First-principles data

MgNi$_{4}$Ga$_{3}$ (space group R-3m), Al atom occupying a Ga lattice site ($\mathrm{Al_{Ga}}$) (8-fold site), 1 of 12 replaced / r²SCAN+SOC (remark: doubtful: it includes the strain energy of another functional's geometry) / energy of substitution: -0.56 eV
RuNi$_{3}$Si$_{4}$ (space group R3), neutral Ni-on-Si antisite defect ($\mathrm{Ni_{Si}}$) (next to 5 Ni, 2 Ru and 6 Si), 32-atom supercell, elemental reference states / PBEsol / defect formation enthalpy ΔH$_{f}$: 0.00 eV